Calculated properties

compound & space group & system & functional & remark & E$_{surf}$ [J m-2] \\
\hline
(11-20) PtNi$_2$Si$_4$ surface & #166 & 5.5 Å film & SCAN+rVV10 & doubtful: it includes the strain energy of another functional's geometry & 1.91 \\
(001) Ag$_8$Al surface & #139 & 8.1 Å film & HISS & doubtful: it includes the strain energy of another functional's geometry & 0.97 \\
(001) plumbic oxide surface & #58 & 8.5 Å film & HSE & doubtful: it includes the strain energy of another functional's geometry & 1.30 \\
(11-20) Ag$_3$Al surface & #187 & 8.7 Å film & HISS & doubtful: it includes the strain energy of another functional's geometry & 1.00 \\
(100) Sc$_2$ZrAl$_5$ surface & #139 & 8.2 Å film & r2SCAN+D3(BJ)-ATM+SOC & doubtful: it includes the strain energy of another functional's geometry & 1.59 \\
(10-10) K$_2$HF surface & #166 & 6.7 Å film & DFT-LDA & doubtful: it includes the strain energy of another functional's geometry & 0.53 \\
(11-20) FeCo$_2$Ni surface & #160 & 4.9 Å film & HSE & doubtful: it includes the strain energy of another functional's geometry & 1.90 \\
(110) Y$_3$RhPd$_2$InSn$_2$ surface & #38 & 7.1 Å film & GGA-PBEsol & - & 1.46 \\
(001) Pt$_3$Cu$_4$ surface & #12 & 12.2 Å film & GGA-PBEsol & - & 2.23 \\
Na5BrI4 & I4/mmm & (001) surface, 15.8 Å film & GGA-PBEsol & - & 0.12 \\
In3As2Sb & Cmc21 & (110) surface, 8.6 Å film & r2SCAN+SOC & doubtful: it includes the strain energy of another functional's geometry & 0.44 \\
(100) TaWN surface & #129 & 4.6 Å film & SevenNet-0 (machine-learned potential) & - & 2.81 \\
(11-20) lithium borocarbide surface & #194 & 5.5 Å film & MACE-MPA-0 (machine-learned potential) & - & 2.69 \\
(110) CrB-type YGe surface & - & 3.9 Å film & optB88-vdW & doubtful: it includes the strain energy of another functional's geometry & 1.62 \\
V2RhGa & I4/mmm & (100) surface, 6.2 Å film & PET-OMat-S (machine-learned potential) & - & 2.04 \\
(001) La$_4$Zn$_2$O surface & #139 & 14.6 Å film & DFT-LDA & doubtful: it includes the strain energy of another functional's geometry & 0.79 \\